formula & case & functional & result \\
\hline
the transition state of the gas-phase abstraction Ga(C2H5)3 + CH3 → Ga(CH3CH)(C2H5)2 + CH4 & doublet path & ωB97X-D3(BJ) & d(C–H) of the breaking bond 1.28 Å; breaking-bond C-H MBO 0.56; forming C–H bond length 1.44 Å; Mayer bond order of the incipient C···H bond 0.47 \\
transition state of the gas-phase abstraction Ir(Me-amd)(CO)2 + Cl → Ir(CH3NC(CH2)NCH3)(CO)2 + HCl & doublet path; Me-amd: N,N'-dimethylacetamidinate & ωB97X-D3(BJ) & d(C–H) of the breaking bond 1.39 Å; breaking-bond C-H MBO 0.45; forming Cl–H bond length 1.57 Å; Mayer bond order of the incipient Cl···H bond 0.53 \\